First-principles data

Calculations on Ba2Fe2O5 (space group P21/m) with r2SCAN+U yield a net magnetic moment μ of 0.0 μ_B/atom.
Calculations on B3O3F3 (space group R3) with r2SCAN+D4 yield a net magnetic moment μ of 0.0 μ_B/atom.